Within r2SCAN meta-GGA, CsGaS2-mC16 in C2/c is found to have an energy of formation of -1.3 eV/atom.
GeSiN2O (001) in P21 (d_slab = 4.8 Å) was studied in HSE06@PBE, where its calculated smallest direct gap equals 4.200 eV.
A sheet of Zr2Se3S in Cm (2 layers) was studied in PBE+D3(BJ), where its ionization energy equals 5.6 eV.
The (010) surface of HfPtSi in Pnma (7.7 Å film) was studied in GGA-PBEsol, where its work function equals 4.6 eV.
The (11-20) facet of Ag-Cu compound AgCu2 in P-3m1 (d_slab = 4.0 Å) was studied in GGA-PBEsol, where its surface energy equals 1.5 J/m2.
Within DFT-LDA, ordered In0.5Ga0.5Se in P63mc is found to have a volume of 26 Å³/atom.
Within Stillinger-Weber (force field), Cd2HgS2Te in P3m1 is found to have a volume of 27 Å³/atom.
Within HSE06@PBE, BeHgZnTe3 in Cm is found to have a calculated smallest direct gap of 1.686 eV.